DFT results

Task: estimate the HSE06 hybrid DFT result for the (010) facet of monoclinic Sc₆GeTe₅ (C2/m) (18.3 Å film).
Answer: calculated band-gap energy 0.00 eV

Q: What does HSE06 hybrid DFT give for the (001) surface of Ta6RhPt5 (Immm) (5.9 Å film)?
A: The calculated band-gap energy is 0.00 eV.

Task: estimate the HSEsol result for the (110) facet of tetragonal ordered Hf₀.₈Zr₀.₂C (I4/m) (10.3 Å film).
Answer: calculated band-gap energy 0.00 eV

Task: estimate the HSE06 hybrid DFT result for the (110) surface of Sc5Co4Ga (P4/mmm) (6.6 Å film).
Answer: calculated band-gap energy 0.00 eV

Task: estimate the HSE06 hybrid DFT result for Sc2BiO2 (I4/mmm).
Answer: calculated band-gap energy 0.00 eV

Task: estimate the HSE06 hybrid DFT result for the (110) facet of tetragonal Mo₂IrCo (P4/mmm) (3.8 Å film).
Answer: calculated band-gap energy 0.00 eV

Q: What does HSE06 hybrid DFT give for the (001) facet of orthorhombic Y₂Pt (Pnma) (8.7 Å film)?
A: The calculated band-gap energy is 0.00 eV.

Task: estimate the r2SCAN+rVV10 result for monoclinic Zr₂TiPdTe₈ (Pm).
Answer: calculated band-gap energy 0.00 eV